DFT results

crystal, symmetry, system, experimental value, theory, remark, result
AlAg2Ca3, P4/mmm, -, -, r2SCAN, -, density of states within about 0.2 eV of the Fermi level 0.621 states/eV per atom
TaAlPb2O6, Fm-3m, -, -, r2SCAN, -, formation energy -2.47 eV per atom
Sc3O4At, P4/mmm, -, -, PBEsol, -, formation energy -3.06 eV per atom
AlIrO4, I41md, -, -, PBEsol, -, formation energy -1.80 eV per atom
LuInPbCl6, P312, -, -, SevenNet-0 (machine-learned potential), -, lowest optical phonon at the zone centre (negative if imaginary) 16.44 cm⁻¹
Ga2AlB2As5, Cm, "+1% biaxial strain in the (010) plane, other dimensions held", -, r2SCAN, -, mean distance to the nearest neighbour 2.231 Å; shortest distance from B to its first shell of neighbours 2.109 Å; longest distance from B to its first shell of neighbours 2.228 Å
Nb3HfSi2Ge2, Pm, sheared by +3.6% between the [001] and [010] axes, -, LAK, -, density of states within about 0.2 eV of the Fermi level 0.498 states/eV per atom
NpCo2Si2, I4/mmm, -, "a = 3.877, c = 9.732 Å (ThCr2Si2 type)", PBEsol, not the ground state, density 9.697 g/cm³; mean distance to the nearest neighbour 2.392 Å; lattice constant a 3.805 Å; lattice constant c 9.722 Å; mean distance from the Co site to its 4 nearest neighbours 2.250 Å
Au2CaGeS2Se2, C2, "under biaxial strain of +2.4% in the (100) plane, other dimensions fixed", -, MACE-MPA-0+D3(BJ) (machine-learned potential), -, "energy relative to the unstrained cell 5.140 meV/atom; mean in-plane stress, positive in tension 1.349 GPa"
Ga3Ni2Mn, P4/mmm, lattice parameters set to MnNi2Al3 values, -, MACE-MPA-0 (machine-learned potential), -, shear modulus (Hill average) 40.31 GPa; Young's modulus (Hill average) 111.2 GPa; elastic constant C11 198.7 GPa; elastic constant C12 127.4 GPa; elastic constant C13 149.7 GPa; elastic constant C33 150.4 GPa
Ga2RuZr6, P-62m, -, -, SevenNet-l3i5 (machine-learned potential), -, volume 20.7 Å³ per atom
As2Te3, C2/m, -, -, r2SCAN+D3(BJ), doubtful: a label or description may not fit the structure that was computed, shear modulus (Hill average) 20.48 GPa; Young's modulus (Hill average) 51.36 GPa
Mo2VReTe8, Imm2, +1% biaxial strain in the (010) plane, -, r2SCAN+rVV10, -, lattice constant a 3.569 Å; lattice constant b 28.12 Å; lattice constant c 6.197 Å; density 7.741 g/cm³; mean distance to the nearest neighbour 2.708 Å; shortest distance from Re to its first shell of neighbours 2.692 Å
InCaI3, R3m, -, -, r2SCAN, doubtful, electron effective mass 0.61 electron masses
Sr2Ba2Mg2P2BiSb, Cm, -, -, PET-MAD-S 1.6 (machine-learned potential), without LO-TO splitting, highest zone-center phonon 270 cm⁻¹
Cu5PtCo, R3m, ε_biax = +2.4% in the (0001) plane, -, TM, -, magnetic moment 0.24 μB per atom
Hf3Nb2N5, C2/m, -, -, rev-vdW-DF2, -, density of states within about 0.2 eV of the Fermi level 0.300 states/eV per atom
Ru4Ag3, R-3m, ε_biax = +2% in the (0001) plane, -, TM, -, density of states within about 0.2 eV of the Fermi level 0.997 states/eV per atom
Au3W, Pmmn, -, -, HSE12, -, density of states within about 0.2 eV of the Fermi level 0.706 states/eV per atom
YCaSe2, R-3m, -, -, SevenNet-l3i5 (machine-learned potential), -, bulk modulus 56 GPa
NiCoGeSi3, R3m, -, -, HSE06, -, lowest optical phonon at the zone centre (negative if imaginary) 101.2 cm⁻¹
Na3Ba3As2Bi, P-62m, at 4.5 GPa, -, HSE06, -, volume 28.6 Å³ per atom
C14H12N2S4, P-1, at 2 GPa, -, HSE06+D3, -, computed smallest direct gap 1.662 eV; hole mass (harmonic mean over directions) 3.259 m_e
TiNbCu4Al2, P4/mmm, -1% biaxial strain in the (001) plane, -, PET-OMat-S (machine-learned potential), -, volume 13.9 Å³ per atom